First-principles data

MgCd7SSe7 (space group P3m1), Ga substituting for Cd (site 6 of 7), 1 in 21
functional: HSE06
calculated ε(lowest unoccupied) − ε(highest occupied): 0.000 eV

ordered Sn0.375Ge0.4375Si0.1875 (space group Pm, monoclinic), neutral Ge-on-Sn antisite (site 3 of 6), cell size N_atoms = 32
functional: PBEsol
calculated ε(lowest unoccupied) − ε(highest occupied): 0.000 eV

SnGeSi4 (space group Pm, monoclinic), P replacing Si (site 4 of 8), substitution level 1/16
functional: PBEsol
calculated ε(lowest unoccupied) − ε(highest occupied): 0.000 eV

In3Ga3As2Sb4 (space group Pmm2), Cd substituting for Ga (site 1 of 3), 1 in 6
functional: HSE06
calculated ε(lowest unoccupied) − ε(highest occupied): 0.000 eV

platinum monosulfide (space group P4_2/m, tetragonal), Sb replacing Pt (site 2 of 3), substitution level 1/16
functional: LDA
calculated ε(lowest unoccupied) − ε(highest occupied): 0.000 eV

beta-lutetium disilicate, vanadium replacing Si, substitution level 1/6
functional: r2SCAN
calculated ε(lowest unoccupied) − ε(highest occupied): 0.866 eV

Cd2HgSe2Te (space group Cm), neutral Hg-on-Cd antisite (next to 2 Se and 2 Te), 36-atom cell
functional: PBEsol
calculated ε(lowest unoccupied) − ε(highest occupied): 0.000 eV

HfAt4 (space group P-1, triclinic), neutral At vacancy (1-fold site), cell size N_atoms = 30
functional: rVV10
calculated ε(lowest unoccupied) − ε(highest occupied): 0.452 eV

Cu2CdSnS3Se (space group Cm)
functional: HSE06
calculated ε(lowest unoccupied) − ε(highest occupied): 0.978 eV

Cs2V5O13 (space group I4mm, tetragonal), S replacing O (site 4 of 4), substitution level 1/26
functional: r2SCAN+D3(BJ)
calculated ε(lowest unoccupied) − ε(highest occupied): 0.847 eV

HfZrSe3Te (space group Pm)
functional: HSE06+D3(BJ)
calculated ε(lowest unoccupied) − ε(highest occupied): 0.096 eV

gadolinium digermanate (space group C2/m, monoclinic), N replacing O (site 3 of 3), substitution level 1/21
functional: HSE06
calculated ε(lowest unoccupied) − ε(highest occupied): 3.110 eV
net spin magnetic moment per cell: 43 μB
maximum atom-resolved spin moment: 6.931 μB